Calculated properties

(001)-oriented PrFe2P2 surface (space group I4/mmm) by RPBE (remark: on the Pr side of (001), nearest to P) => RPBE dissociative adsorption energy of N2 (adjacent fragments) -1.99 eV
EuCo2GeSi (space group I4mm), (001) surface by RPBE => RPBE dissociative adsorption energy of N2 (adjacent fragments) -1.88 eV, ΔE_ads of undissociated N2 at the RPBE level -0.25 eV